Compound & Space group & Functional & Remark & Formation energy [eV per atom] \\
\hline
FeGa & No. 166 & SOGGA & doubtful: it includes the strain energy of another functional's geometry & -0.20 \\
Ag$_{5}$Au$_{3}$CuSn$_{2}$ & No. 8 & PET-OMat-S (machine-learned potential) & - & -0.01 \\
KLaSn$_{2}$O$_{6}$ & No. 121 & DFT-r2SCAN & - & -2.38 \\
ordered In$_{0.25}$Al$_{0.75}$P & No. 8 & DFT-PBEsol & - & -0.47 \\